Task: estimate the r²SCAN result for triclinic BiPbKTeO6 (space group No. 1).
Answer: shear modulus 29 GPa and Young's modulus 74 GPa